{"formula": "KMgSb", "sg": "P4/nmm", "xc": "GW (G0W0 from PBE)", "calculated minimum direct band gap [eV]": 1.962}
{"formula": "CaHfS3", "sg": "P3m1", "case": "on the lattice of SrHfS3", "xc": "GW (G0W0 from PBE)", "calculated minimum direct band gap [eV]": 2.517}
{"formula": "orthorhombic SnSiO₄", "sg": "P2₁2₁2", "xc": "GW (G0W0 from PBE)", "calculated minimum direct band gap [eV]": 4.476}
{"formula": "orthorhombic GaAlN₂", "sg": "Pmn2₁", "case": "ε_biax = -3% in the (100) plane", "xc": "GLLB-SC", "calculated minimum direct band gap [eV]": 4.964}
{"formula": "theta-Al2O3", "sg": "C2/m", "case": "+1.5% biaxial strain in the (001) plane", "xc": "HSEsol", "calculated minimum direct band gap [eV]": 6.194, "experiment": "unstrained Al2O3 (α, R-3c): band gap 8.7 eV (single crystal)"}
{"formula": "Ruddlesden–Popper Sr₄Ti₃O₁₀", "xc": "HSE03", "calculated minimum direct band gap [eV]": 3.386}
{"formula": "tetragonal Pb₂HfTiO₆", "sg": "P4mm", "xc": "HSE06 hybrid DFT", "calculated minimum direct band gap [eV]": 3.923}
{"formula": "trigonal GaAlAsSb", "sg": "P3m1", "xc": "HSE06@PBE", "calculated minimum direct band gap [eV]": 0.743}